crystal	symmetry	case	method	remark	result
V₇Pd	I4/mmm, no. 139	Pt_Pd, 1 in 4	r2SCAN	-	density of states within about 0.4 eV of the Fermi energy 0.967 states/eV per atom
uranium boron carbide	Cmcm, no. 63	V_B×, 24-atom cell	r2SCAN	-	density of states within about 0.4 eV of the Fermi energy 1.329 states/eV per atom
Co₂AlSi₂	P3̄m1, no. 164	Zr_Al, 1 in 9	SCAN+rVV10	-	density of states within about 0.4 eV of the Fermi energy 0.301 states/eV per atom
BaLaRu₂Ge₂	P4mm, no. 99	V_Ge× (site 2 of 2), 24-atom cell	PBEsol	-	density of states within about 0.4 eV of the Fermi energy 0.732 states/eV per atom
CuNiIrS₄	Imma, no. 74	Nb_Ir, 1 in 4	PBEsol	-	density of states within about 0.4 eV of the Fermi energy 0.421 states/eV per atom
C54 TiSi2	Fddd	Mg substituting for Ti, 1 in 12	r2SCAN	-	density of states within about 0.4 eV of the Fermi energy 0.358 states/eV per atom
TaW₅Mo	Fmm2, no. 42	-	MN15-L	-	density of states within about 0.4 eV of the Fermi energy 0.431 states/eV per atom
Ba2Al	P-62m	-	PBEsol	-	density of states within about 0.4 eV of the Fermi energy 1.159 states/eV per atom; elastic stiffness constant C11 19.92 GPa; elastic stiffness constant C12 22.22 GPa; elastic stiffness constant C13 11.76 GPa; elastic stiffness constant C33 31.07 GPa; elastic stiffness constant C44 12.97 GPa
HfZrTa₂Se₈	Cm, no. 8	Nb_Ta (site 2 of 2), 1 in 4	r2SCAN	-	density of states within about 0.4 eV of the Fermi energy 0.400 states/eV per atom
HfNi₂Si₂	I4/mmm, no. 139	Ta_Hf, 1 in 9	HSE06	-	density of states within about 0.4 eV of the Fermi energy 0.337 states/eV per atom
Zr₅InPb₃	P6₃/mcm, no. 193	Sc_Zr (7-fold site), 1 in 20	PBEsol	-	density of states within about 0.4 eV of the Fermi energy 0.710 states/eV per atom
NiAlS₂	I4̄2d, no. 122	Pt_Ni, 25% Pt	LAK	doubtful: the cells may differ in a second way, such as a distortion that only some of them made, so their differences needn't come from the stated change	density of states within about 0.4 eV of the Fermi energy 0.205 states/eV per atom; degree of spin polarisation around E_F -94.29 %; largest atomic spin magnetic moment 1.097 μB
CaPt₃PdB	P6/mmm, no. 191	Sr_Ca (18-fold site), 25% Sr	r2SCAN+SOC	-	density of states within about 0.4 eV of the Fermi energy 0.439 states/eV per atom
ScIn2S4	Imma	neutral Sc-on-In antisite (4-fold site), 28-atom cell	HSE06	-	density of states within about 0.4 eV of the Fermi energy 0.320 states/eV per atom
Ag₅Pb₂O₆	P3̄1m, no. 162	-	PBEsol	-	density of states within about 0.4 eV of the Fermi energy 0.113 states/eV per atom
Ba₂Pd₄AuSn₃	P4̄m2, no. 115	V_Sn× (4-fold site), 40-atom cell	OFR2	-	density of states within about 0.4 eV of the Fermi energy 0.510 states/eV per atom
Hf2BN	Cmcm	neutral Hf vacancy (5-fold site), 32-atom cell	MVS	-	density of states within about 0.4 eV of the Fermi energy 0.235 states/eV per atom
Ca₂TiRh₄As₃	P4̄m2, no. 115	P_As (4-fold site), 1 in 9	r2SCAN+rVV10	-	density of states within about 0.4 eV of the Fermi energy 0.562 states/eV per atom
Ca₃Ni₇Si₂	C2/m, no. 12	-	PBEsol	-	density of states within about 0.4 eV of the Fermi energy 0.572 states/eV per atom
CoAg₃Al₃	R3m, no. 160	V_Al× (site 3 of 3), 28-atom cell	PBEsol	-	density of states within about 0.4 eV of the Fermi energy 0.516 states/eV per atom; degree of spin polarisation around E_F -23.29 %
ThBrCl	P2₁/m, no. 11	I_Br, 1 in 8	rMS-RPBEl	-	density of states within about 0.4 eV of the Fermi energy 0.454 states/eV per atom
Sc3RhGa2	P4/mmm	neutral Sc-on-Rh antisite, 24-atom cell	PBEsol	-	density of states within about 0.4 eV of the Fermi energy 0.690 states/eV per atom
Ta3Cr	P4/mmm	neutral B interstitial, 32-atom cell	HSE12s	-	density of states within about 0.4 eV of the Fermi energy 0.848 states/eV per atom
Hf₅FeSb₂	C2/c, no. 15	Mo_Fe, 1 in 4	r2SCAN+rVV10	-	density of states within about 0.4 eV of the Fermi energy 0.823 states/eV per atom